First-principles data

DFT (PBE) gives Al4P3As [#38] a frequency of the lowest Γ-point optical mode (negative values denote imaginary frequencies) of 86.92 cm⁻¹, an average high-frequency dielectric constant of 8.461 and a mean long-wavelength refractive index of 2.909.